Calculated properties

Task: estimate the HSE result for Be on Si's site in Si2CN4 (space group Aea2) (with the pure elements as reservoirs) (remark: not checked against measurements).
Answer: formation energy with Fermi level in mid gap 1.65 eV, most stable charge with Fermi level in mid gap -2 e, formation energy with Fermi level at valence band top (charge +1) 4.32 eV, formation energy with Fermi level at valence band top (charge 0) 4.75 eV, formation energy with Fermi level at valence band top (charge -1) 5.73 eV and formation energy with Fermi level at valence band top (charge -2) 7.44 eV

Q: What does HSE give for Sc on the Sn site (Sc_Sn) in inverse spinel Zn2SnO4 (space group P4_122, #91) (with the pure elements as reservoirs) (remark: a hybrid suits this metal reservoir poorly; not checked against measurements)?
A: The formation energy with Fermi level in mid gap is -3.47 eV, the most stable charge with Fermi level in mid gap is -1 e, the formation energy with Fermi level at valence band top (charge +1) is -3.63 eV and the formation energy with Fermi level at valence band top (charge -1) is -1.82 eV.

Task: estimate the r²SCAN with HSE06 band edges result for Ir on the Sr site (Ir_Sr) in Aurivillius-phase SrBi2Ta2O9 (space group Cmc2_1, #36) (with the pure elements as reservoirs) (remark: not checked against measurements).
Answer: formation energy with Fermi level in mid gap 8.44 eV and most stable charge with Fermi level in mid gap 1 e

Task: estimate the HSE result for Rh on the Mg site (Rh_Mg) in ordered Mg0.125Zn0.875Se (space group F-43m, #216) (an ordered alloy, with the pure elements as reservoirs) (remark: a hybrid suits this metal reservoir poorly; not checked against measurements).
Answer: formation energy with Fermi level in mid gap 2.94 eV, most stable charge with Fermi level in mid gap 0.00 e, formation energy with Fermi level at valence band top (charge +1) 2.57 eV, formation energy with Fermi level at valence band top (charge 0) 2.94 eV and formation energy with Fermi level at valence band top (charge -1) 5.05 eV

Task: estimate the rev-vdW-DF2 with HSE06 band edges result for Sn on Bi's site in BiSbTe3 (space group P2/m) (an ordered alloy, with the pure elements as reservoirs) (remark: an unsure finite-size correction; not checked against measurements).
Answer: formation energy with Fermi level in mid gap -0.11 eV and most stable charge with Fermi level in mid gap -1 e

Task: estimate the HSE result for Ca on the In site (Ca_In) in ordered In0.75Al0.25As (space group P-43m, #215) (an ordered alloy, with the pure elements as reservoirs) (remark: not checked against measurements).
Answer: formation energy with Fermi level in mid gap -0.08 eV, most stable charge with Fermi level in mid gap -1 e and formation energy with Fermi level at valence band top (charge -1) 0.43 eV

Q: What does r²SCAN with HSE06 band edges give for I on the P site (I_P) in ordered In0.25Al0.75P (space group P-43m, #215) (an ordered alloy, with the pure elements as reservoirs) (remark: not converged with the cell's size; not checked against measurements)?
A: The formation energy with Fermi level in mid gap is 1.92 eV and the most stable charge with Fermi level in mid gap is 2 e.

Task: estimate the r²SCAN with HSE06 band edges result for Sn on the Al site (Sn_Al) in ordered In0.25Al0.75As (space group P-43m, #215) (an ordered alloy, with the pure elements as reservoirs) (remark: not checked against measurements).
Answer: formation energy with Fermi level in mid gap 1.34 eV and most stable charge with Fermi level in mid gap 1 e

Q: What does rev-vdW-DF2 with HSE06 band edges give for Cl on Sb's site in Al4Sb3As (space group P-43m) (an ordered alloy, with the pure elements as reservoirs) (remark: not checked against measurements)?
A: The formation energy with Fermi level in mid gap is 0.02 eV and the most stable charge with Fermi level in mid gap is 0.00 e.

Q: What does HSE give for Y on the Pb site (Y_Pb) in rock salt PbS (with the pure elements as reservoirs) (remark: a hybrid suits this metal reservoir poorly; not checked against measurements)?
A: The formation energy with Fermi level in mid gap is -4.44 eV, the most stable charge with Fermi level in mid gap is 1 e and the formation energy with Fermi level at valence band top (charge +1) is -4.84 eV.

Task: estimate the rev-vdW-DF2 with HSE06 band edges result for Br on the Se site (Br_Se) in ordered ZnSe0.25S0.75 (space group P-43m, #215) (an ordered alloy, with the pure elements as reservoirs) (remark: not checked against measurements).
Answer: formation energy with Fermi level in mid gap 0.32 eV and most stable charge with Fermi level in mid gap 1 e

Q: What does HSE give for Ca on the Cd site (Ca_Cd) in ordered Mg0.75Cd0.25Te (space group P-43m, #215) (an ordered alloy, with the pure elements as reservoirs) (remark: not checked against measurements)?
A: The formation energy with Fermi level in mid gap is -1.74 eV, the most stable charge with Fermi level in mid gap is 0.00 e and the formation energy with Fermi level at valence band top (charge 0) is -1.74 eV.

Q: What does HSE give for Sc on the As site (Sc_As) in α-As2Se3 (on the 4e site with 3 Se neighbours at a mean 2.42 Å, with the pure elements as reservoirs) (remark: a hybrid suits this metal reservoir poorly; not checked against measurements)?
A: The formation energy with Fermi level in mid gap is -3.31 eV, the most stable charge with Fermi level in mid gap is 0.00 e, the formation energy with Fermi level at valence band top (charge +2) is -3.84 eV, the formation energy with Fermi level at valence band top (charge 0) is -3.31 eV and the formation energy with Fermi level at valence band top (charge -1) is -1.43 eV.

Task: estimate the r²SCAN+rVV10 with HSE06 band edges result for a Mo interstitial defect (Mo_i) in rhombohedral Bi2Se3 (space group R-3m, #166) (with the pure elements as reservoirs) (remark: a lower state may be missing; not checked against measurements).
Answer: formation energy with Fermi level in mid gap 0.56 eV and most stable charge with Fermi level in mid gap 3 e

Q: What does rev-vdW-DF2 with HSE06 band edges give for a Li interstitial defect (Li_i) in wurtzite CdSe (space group P6_3mc, #186) (with the pure elements as reservoirs) (remark: a lower state may be missing; not checked against measurements)?
A: The formation energy with Fermi level in mid gap is -1.49 eV and the most stable charge with Fermi level in mid gap is 1 e.

Task: estimate the HSE result for Cr on Al's site in Al7BN8 (space group Cm) (an ordered alloy, on the 4b site with 4 N neighbours at a mean 1.90 Å, with the pure elements as reservoirs) (remark: a hybrid suits this metal reservoir poorly; not checked against measurements).
Answer: formation energy with Fermi level in mid gap 2.73 eV, most stable charge with Fermi level in mid gap 0.00 e, formation energy with Fermi level at valence band top (charge +3) -0.66 eV, formation energy with Fermi level at valence band top (charge +2) -0.42 eV, formation energy with Fermi level at valence band top (charge +1) 0.33 eV and formation energy with Fermi level at valence band top (charge 0) 2.73 eV

Q: What does HSE give for Sc on Al's site in luzonite Ga3AlAs4 (space group P-43m) (an ordered alloy, with the pure elements as reservoirs) (remark: a hybrid suits this metal reservoir poorly; not checked against measurements)?
A: The formation energy with Fermi level in mid gap is -0.27 eV, the most stable charge with Fermi level in mid gap is 0.00 e and the formation energy with Fermi level at valence band top (charge 0) is -0.27 eV.

Q: What does rev-vdW-DF2 with HSE06 band edges give for interstitial Ru in MgZn3Se4 (space group P-43m) (an ordered alloy, with the pure elements as reservoirs) (remark: a lower state may be missing; not checked against measurements)?
A: The formation energy with Fermi level in mid gap is 3.43 eV and the most stable charge with Fermi level in mid gap is 1 e.

Task: estimate the rev-vdW-DF2 with HSE06 band edges result for Re on the Al site (Re_Al) in Y3Al5O12 garnet (on the 16a site with 6 O neighbours at a mean 1.92 Å, with the pure elements as reservoirs) (remark: not checked against measurements).
Answer: formation energy with Fermi level in mid gap 5.79 eV and most stable charge with Fermi level in mid gap 1 e

Task: estimate the HSE result for Ge on Zr's site in PbZrO3 (space group Pbam) (with the pure elements as reservoirs) (remark: a hybrid suits this metal reservoir poorly; not checked against measurements).
Answer: formation energy with Fermi level in mid gap 6.12 eV, most stable charge with Fermi level in mid gap 0.00 e, formation energy with Fermi level at valence band top (charge +4) 4.46 eV, formation energy with Fermi level at valence band top (charge +3) 4.69 eV, formation energy with Fermi level at valence band top (charge 0) 6.12 eV and formation energy with Fermi level at valence band top (charge -2) 12.57 eV

Task: estimate the HSE result for interstitial Pt in CaF2 (space group Fm-3m) (with the pure elements as reservoirs) (remark: a lower state may be missing; a hybrid suits this metal reservoir poorly; not checked against measurements).
Answer: formation energy with Fermi level in mid gap 6.52 eV, most stable charge with Fermi level in mid gap 1 e, formation energy with Fermi level at valence band top (charge +2) -2.06 eV, formation energy with Fermi level at valence band top (charge +1) 1.80 eV, formation energy with Fermi level at valence band top (charge 0) 6.56 eV and formation energy with Fermi level at valence band top (charge -2) 19.76 eV

Q: What does r²SCAN with HSE06 band edges give for Li on the Ga site (Li_Ga) in ordered Ga0.125Al0.875N (space group Cm, #8) (an ordered alloy, with the pure elements as reservoirs) (remark: not checked against measurements)?
A: The formation energy with Fermi level in mid gap is 2.21 eV and the most stable charge with Fermi level in mid gap is -2 e.

Q: What does rev-vdW-DF2 with HSE06 band edges give for Rh on the Zr site (Rh_Zr) in ordered Hf0.5Zr0.5O2 (space group Cmmm, #65) (with the pure elements as reservoirs) (remark: not checked against measurements)?
A: The formation energy with Fermi level in mid gap is 8.39 eV and the most stable charge with Fermi level in mid gap is -1 e.

Task: estimate the rev-vdW-DF2 with HSE06 band edges result for Cu on the Pb site (Cu_Pb) in rock salt PbSe (with the pure elements as reservoirs) (remark: not checked against measurements).
Answer: formation energy with Fermi level in mid gap 1.35 eV and most stable charge with Fermi level in mid gap -1 e

Task: estimate the r²SCAN+rVV10 with HSE06 band edges result for an Ar interstitial defect (Ar_i) in InSb-I (with the pure elements as reservoirs) (remark: an unsure finite-size correction; a lower state may be missing; not checked against measurements).
Answer: formation energy with Fermi level in mid gap 2.06 eV and most stable charge with Fermi level in mid gap 0.00 e

Task: estimate the rev-vdW-DF2 with HSE06 band edges result for a Pt interstitial defect (Pt_i) in t-Te (with the pure elements as reservoirs) (remark: an unsure finite-size correction; a lower state may be missing; not checked against measurements).
Answer: formation energy with Fermi level in mid gap 0.62 eV and most stable charge with Fermi level in mid gap 0.00 e

Task: estimate the r²SCAN+rVV10 with HSE06 band edges result for Si on the Se site (Si_Se) in orthorhombic Sb2Se3 (space group Pnma, #62) (on the 4c site with 3 Sb neighbours at a mean 2.87 Å, with the pure elements as reservoirs) (remark: not checked against measurements).
Answer: formation energy with Fermi level in mid gap 1.97 eV and most stable charge with Fermi level in mid gap 0.00 e

Task: estimate the r²SCAN with HSE06 band edges result for Mn on the Li site (Mn_Li) in ferroelectric LiNbO3 (space group R3c, #161) (with the pure elements as reservoirs) (remark: not checked against measurements).
Answer: formation energy with Fermi level in mid gap -0.75 eV and most stable charge with Fermi level in mid gap 3 e

Task: estimate the r²SCAN+rVV10 with HSE06 band edges result for Cd on Zn's site in ZnTe (space group F-43m) (with the pure elements as reservoirs) (remark: not checked against measurements).
Answer: formation energy with Fermi level in mid gap 0.14 eV and most stable charge with Fermi level in mid gap 0.00 e

Q: What does rev-vdW-DF2 with HSE06 band edges give for vanadium on the Nb site in B-Nb2O5 (space group C2/c, #15) (with the pure elements as reservoirs) (remark: not checked against measurements)?
A: The formation energy with Fermi level in mid gap is 1.68 eV and the most stable charge with Fermi level in mid gap is 0.00 e.

Q: What does r²SCAN with HSE06 band edges give for Zr on the In site (Zr_In) in ordered In0.5Al0.5P (space group P-4m2, #115) (with the pure elements as reservoirs) (remark: not checked against measurements)?
A: The formation energy with Fermi level in mid gap is -0.23 eV and the most stable charge with Fermi level in mid gap is 1 e.

Q: What does HSE give for Nb on the Al site (Nb_Al) in α-AlF3 (with the pure elements as reservoirs) (remark: a hybrid suits this metal reservoir poorly; not checked against measurements)?
A: The formation energy with Fermi level in mid gap is 3.50 eV, the most stable charge with Fermi level in mid gap is 1 e, the formation energy with Fermi level at valence band top (charge +2) is -5.52 eV, the formation energy with Fermi level at valence band top (charge +1) is -1.77 eV, the formation energy with Fermi level at valence band top (charge 0) is 4.18 eV and the formation energy with Fermi level at valence band top (charge -1) is 12.92 eV.